Simulation summary

r²SCAN+rVV10 gives GaN (wurtzite), Sr content 25% and Sn content 25% of cation sites (unstressed, disorder represented by a single Ga24Sr12Sn12N48 quasirandom cell) (remark: the same calculation in HSE06 missed its lab check; a structure has almost no gap, so the k-mesh may be too coarse) a calculated bandgap (counting any defect levels) of 0.03 eV. r²SCAN+rVV10 gives an isolated Zn atom on unsupported graphene with a 21.8° tilt GB made up of five- and seven-membered rings (remark: not checked against measurements) a trans-sheet penetration energy barrier measured from the as-landed position of 6.96 eV. HSE06 on r²SCAN geometries predicts that an O atom (bonded to 2 In and 2 Zn; 3.42 Å from the defect) at interstitial H (charge -1; as a hydroxyl; nearest metals Ga at 2.3 Å, Ga at 2.4 Å, Zn at 2.4 Å, In at 2.6 Å and Zn at 2.7 Å) in amorphous InGaZnO4 (a-InGaZnO4) (remark: such values missed their lab check; a learned potential made the glass; it may ionize in a larger cell; metals trap two of the electrons, and in HSE06 such forms are almost never as stable as charge +1; includes a lasting rearrangement of the glass) has a ¹⁷O NMR quadrupolar coupling parameter C_Q of 3.45 MHz. LAK on r²SCAN geometries gives a Ga atom (bonded to 5 O; 2.64 Å from the defect) at an O vacancy holding two H (charge +2; as one H on metal and a hydroxyl; the missing O was bonded to 4 Ga; nearest metals Ga at 1.8 Å, Ga at 2.1 Å, Ga at 2.2 Å, Ga at 2.4 Å and Ga at 3.3 Å) in amorphous Ga2O3 (a-Ga2O3) (remark: such values missed their lab check; a learned potential made the glass) a quadrupole interaction constant C_Q of the ⁷¹Ga nucleus of -15.3 MHz. binary-encounter-Bethe (BEB) theory on Hartree-Fock orbitals with an ωB97M-V threshold gives gaseous Zr(NMe2)(OH)3 (name: (dimethylamido)trihydroxozirconium) (remark: not checked against measurements; Hartree-Fock's electronic state may differ from DFT's) a peak electron-impact total ionization cross section (TICS) of 17.1 Å² and an electron energy at the ionization cross section maximum of 84 eV. harmonic transition-state theory on RPBE//rev-vdW-DF2 gives *CH2CHCH → *CHCHCH + *H on the Al/Rh-terminated RhAl(110) facet a log10 k_fwd (s⁻¹) at 200 °C of 7.2, a log10 k_fwd (s⁻¹) at 300 °C of 8.2, a log10 k_fwd (s⁻¹) at 400 °C of 9.0 and a log10 of the backward rate constant in site⁻¹ s⁻¹ at 300 °C and unit coverages of 8.8. rev-vdW-DF2 gives silicon atom replacing molybdenum in a free-standing 2H-MoS2 monolayer (remark: such values missed their lab check) a trap level Et − Ev (-1/-2) of 1.74 eV, a trap depth Ec − Et (-1/-2) of -0.01 eV and a (-1/-2) transition level referenced to vacuum of -4.42 eV. r²SCAN on r²SCAN+rVV10 geometries gives 2H-MoSe2 (space group P63/mmc) with Br replacing 1.56% of the Se atoms (5.0×10²⁰ cm⁻³) (layered bulk crystal, periodic neutral dopants, pristine r2SCAN+rVV10 cell, no SOC) (remark: the same calculation in HSE06 missed its lab check) an optical effective mass for E ∥ c (pure host, rigid bands, equal electron count) of 0.609 m_e and an in-plane (⊥ c) electron optical mass for the rigid-band host at equal carrier concentration of 0.703 m_e. PBEsol at r²SCAN's lattice gives a pair made of an O interstitial and an O interstitial in α-Al2O3 (space group R-3c) (charge 0, C2 symmetry, local vibrational mode: the 3rd highest of 4 found about its light atoms, mostly of atoms other than the defect's O and O) (remark: its lab check passed, but had no case like this; the structure may be metastable in r2SCAN) a harmonic vibrational frequency of 902 1/cm. RPA@PBEsol on r²SCAN+rVV10 geometries predicts that the WSSe-on-MoSe2 bilayer in metal-over-metal AbA CbC stacking (S-W-Se, S facing MoSe2) (site letters run upward, cations lowercase and anions uppercase, layers constrained to equal in-plane lattice constants) (remark: not checked against measurements; sensitive to the layer spacing, which this method didn't relax) has a total energy minus that of the AbA BaB stacking sequence of 17.29 meV per unit cell. DFT (PBEsol) predicts that β1-NiZn (space group P4/mmm) (remark: not checked against measurements) has a ρλ along the a axis at constant λ of 13.0 ×10⁻¹⁶ Ω m², a product of bulk resistivity and electron mean free path for current along c, with constant mean free path of 6.27 ×10⁻¹⁶ Ω m² and a direction-averaged ρ₀λ product (constant mean free path approximation) of 9.59 ×10⁻¹⁶ Ω m². HSE06 ΔSCF on r²SCAN+rVV10 geometries gives a surface Al atom (bonded to 3 N, and to C of the adsorbate; 0.1 Å above the adsorbate-free surface's top heavy atom) beside reacted CF2 (split into CF (on Al and N) and F (on Al)) on pristine AlN (10-10) facet (1.08 nm⁻² coverage) (remark: its lab check passed, but had no case like this; other products may be lower) an Al 2p3/2 core-level shift with respect to the substrate line of 0.97 eV. r²SCAN ΔSCF predicts that an In atom (with a share of the trapped electrons; neighbours O at 2.10, 2.18, 2.21 and 2.22 Å; nearest metal Ga at 2.91 Å; 4.66 Å from the defect) at interstitial H (charge -1; as a hydroxyl; nearest metals Ga at 2.4 Å, Zn at 2.5 Å, Ga at 2.8 Å, Ga at 2.9 Å and In at 3.0 Å) in amorphous mixed oxide of indium, gallium and zinc in the atomic proportions 4:2:3 (remark: not checked against measurements; a learned potential made the glass; it may ionize in a larger cell; metals trap two of the electrons, and in HSE06 such forms are almost never as stable as charge +1; includes a lasting rearrangement of the glass; without the cell's charged background, about 0.2 eV higher per unit of positive charge) has a ΔBE(In 3d) relative to the In mean in the defect-free film of -0.61 eV. optB88-vdW//rev-vdW-DF2 gives the WCl2* + H* -> WCl* + HCl* step on the Si-terminated tetragonal WSi2(112) slab (remark: this method puts whole depositions too far uphill) a reaction energy E_rxn, non-interacting separate adsorbates of 1.47 eV. r²SCAN+rVV10 predicts that the reaction HfCl4 → HfCl3* + Cl* at a full inhibitor layer of hexafluoroacetylacetone (enol) (bound by Hhfac → C5HO2F6* + ½ H2; 2.5 per nm²), less one molecule per cell, on bare Ru(0001) (1.57 nm² cell) has an interatomic distance between the reacting hafnium and chlorine atoms at the transition state of 3.60 angstrom, an interatomic distance between the reacting hafnium and ruthenium atoms at the transition state of 3.89 angstrom and an interatomic distance between the reacting chlorine and ruthenium atoms at the transition state of 3.26 angstrom. hybrid DFT (HSE06) predicts that P on N's site in wurtzite InN (space group P63mc) (neutral) has an on-site force constant of P along the softest direction of 14.8 eV/Å², an intermediate principal on-site spring constant k_mid of phosphorus of 15.1 eV/Å² and a P self-force constant along the stiffest principal axis of 15.1 eV/Å². LAK on r²SCAN geometries predicts that a Zn atom (bonded to 4 O at 1.91 to 2.12 Å) in amorphous Ga-Zn-O with Ga:Zn = 2:1 (no defects, quench #1) (remark: such values missed their lab check; a learned potential made the glass) has a ⁶⁷Zn C_Q of 24.7 MHz. harmonic transition-state theory on RPBE//rev-vdW-DF2 gives CCO(a) → CO(a) + C(a) on the iridium (211) surface a log10 k_fwd (s⁻¹) at 200 °C of 11.8, a log10 k_fwd (s⁻¹) at 300 °C of 12.0, a log10 k_fwd (s⁻¹) at 400 °C of 12.2 and a log10 of the backward rate constant in site⁻¹ s⁻¹ at 300 °C and unit coverages of 0.2. rev-vdW-DF2//r²SCAN+rVV10 gives the reaction H2Se(g) → SeH* + H* (dissociative adsorption) at the two atoms of one dimer (bare Ge and bare Ge) on otherwise H-terminated Ge(001)-(2×1) (in-plane supercell area 2.56 nm²) (remark: not checked against measurements) an adsorption energy before reaction (negative if bound) of -0.65 eV and an E_rxn (product vs. separated reactants) of -1.69 eV. PBE0-D3(BJ)//ωB97X-D3(BJ) predicts that the gas-phase reaction Hf(CH3)2Cp2 + Si(OH)(CH3)(OSiH3)2 → Hf(OSi(CH3)(OSiH3)2)(CH3)Cp2 + CH4 (second reactant: a molecular model of a silanol beside a methyl; surface modeled: a low-k organosilicate) (remark: not checked against measurements) has an activation enthalpy at 298 K relative to the separated reactants on the singlet surface of -3.2 kJ/mol. PBE0-D3(BJ) predicts that the gas-phase reaction ZrCl3(Me-amd) → ZrCl3 + Me-amd (Me-amd: N,N'-dimethylacetamidinato) has a shortest Zr-N distance to the leaving group in the reactant geometry of 2.172 angstrom, a longest Zr-N contact to the leaving ligand before dissociation, in the reactant of 2.193 angstrom, a total WMBO to the leaving ligand of 1.15, a q_Bader(leaving ligand) in the reactant of -0.52 e and a ΔE_elec for dissociation into unrelaxed fragments of 528 kJ/mol. PBE0-D3(BJ)/SMD//B3LYP-D4 predicts that the aqueous cleavage of the In-N bond of [In(OH)3-NH2]⁻ (a cluster model of InN in an alkali) by HF (3 further explicit waters, etchant at 1 mol/L, a path on which the metal first binds the new group) (remark: this method missed its lab check; includes the metal's uptake of water; the metal may hold too few waters) has a ΔG of the reactant complex vs. separated reactants (25 °C) of -82.8 kJ/mol, a Gibbs free energy change at 25 °C from the separated reactants to transition state 1 (In-F bond-forming step) of -59.5 kJ/mol, a relative free energy of the pre-cleavage intermediate carrying a new non-aqua ligand on the metal (25 °C, sum of isolated reactants set to zero) of -95.5 kJ/mol, a ΔG‡(TS2) with respect to the separated reactants for In–N bond scission at 25 °C of -60.0 kJ/mol and a G_rel of the product complex (25 °C, reference: infinitely separated reactants) of -62.0 kJ/mol. rev-vdW-DF2 with HSE06 band edges predicts that an Er-on-Si substitution in β-CSi (μi = μi(pure element) for every species) (remark: not converged with the cell's size; the guest's 4f shell is frozen; not checked against measurements) has a ΔHf (EF = E_VBM + Eg/2) of 4.24 eV and a stable charge state q at midgap EF of -1 e. r²SCAN+rVV10 gives one Sn atom on free-standing 1L 1H-MoS2 with a 21.8°-misoriented 5-7 tilt boundary with Mo-Mo bonds (remark: this method missed its lab check) a binding energy at the most stable site, relative to the free atom (positive = bound) of 3.54 eV, a saddle-point energy for passing through, measured from the free-atom limit of -0.67 eV, an E_f at the lowest-energy site (μ_Sn = bulk Sn) of -0.15 eV, an E_f of the penetration transition state (μ_Sn = bulk Sn) of 2.72 eV, an energy of the lowest-energy site referenced to the adatom on the pristine sheet of -2.35 eV and a ΔETS for passing through the sheet (ref. adatom on pristine sheet) of 0.52 eV. DFT (r2SCAN) predicts that an O atom (bonded to 1 In and 2 Ga; 2.68 Å from the defect) at an O vacancy holding two H (charge 0; as two H on metals; the missing O was bonded to 1 In and 2 Ga; nearest metals Ga at 1.9 Å, Ga at 2.0 Å, In at 2.2 Å, In at 3.5 Å and Ga at 3.7 Å) in amorphous In-Ga-O with In:Ga = 1:1 (remark: not checked against measurements; a learned potential made the glass; with the core hole its sign may differ) has an O 1s binding energy shift without final-state effects, relative to the O average in the defect-free film of 0.11 eV and an initial-state ΔBE(O 1s) vs. the same atom without the defect of 0.16 eV. ωB97M-V//ωB97X-D3(BJ) predicts that gaseous AlH(NMe2)2 (name: bis(dimethylamido)hydridoaluminium) has a vertical ionization energy of 8.02 eV. ωB97M-V without VV10//ωB97X-D3(BJ) predicts that gaseous InH2Br (name: bromodihydridoindium) has a dipole moment of 2.58 D. hybrid DFT (HSE06) predicts that boron-doped wurtzite Ga0.75Sc0.25N (4.17% of cation sites) (unstressed, disorder represented by a single Ga34Sc12B2N48 quasirandom cell) (remark: not checked against measurements) has a unit-cell edge length a of 3.248 angstrom and a unit-cell dimension along the c axis of 5.152 angstrom. hybrid DFT (HSE06) predicts that a vanadium interstitial defect in diamond cubic Si (space group Fd-3m) (charge +2, spin 3/2, about Td symmetry, nucleus: Si with 4 Si at 2.35 to 2.36 Å, 6.09 Å from the atom with the most spin, mean of 24 alike) has an integrated spin magnetization in the atom's Voronoi volume of 0.002 electrons and a Np↑ − Np↓ in the atom's PAW sphere of 0.001 electrons. ωB97X-D3(BJ) predicts that gaseous AsH2(OtBu)⁺ (doublet, cation of: (tert-butoxy)arsine) (remark: the ion is at best metastable) has an E_ZPE of 3.880 eV. HSE06 on r²SCAN geometries gives an O atom (neighbours Ga at 1.86 Å (which has 4 O), In at 2.14 Å (5 O), In at 2.24 Å (7 O), In at 2.26 Å (4 O); 2.97 Å from the defect) at an O vacancy (charge +1; the missing O was bonded to 2 In and 1 Ga; nearest metals In at 1.8 Å, In at 2.1 Å, Ga at 2.6 Å, Ga at 3.2 Å and Ga at 3.4 Å) in amorphous In-Ga-O with In:Ga = 2:1 (remark: a learned potential made the glass; this form is never the stable one in HSE06) an integrated s spin density within the atom's PAW sphere of 0.005 electrons and a np↑ − np↓ within the atomic PAW sphere of 0.036 electrons. ωB97M-V//ωB97X-D3(BJ) gives gaseous Sn(CH2tBu)Cl2 (name: dichloro(neopentyl)tin) (remark: not checked against measurements) an adiabatic electron affinity EA_ad of 3.08 eV.